Computed values

| Formula | Case | Functional | Remark | Infrared intensity (per cell, field normal to the surface) [km/mol] |
|---|---|---|---|---|
| low-cristobalite SiO2(101) (single-silanol coverage: 4.9 nm⁻²) | band of the O-H stretch of OH bonded to C and Hf (one mode per cell) at the reacting site after the step O-HfCl3* + glycol → O-HfCl2(OCH2CH2OH)* + HCl (earlier: HfCl4 binds at O-H and loses Cl as HCl), slab model with a cell area of 1.6 nm² | PBEsol | not checked against measurements; another conformer than in r2SCAN+rVV10; the product may have lower forms | 33 |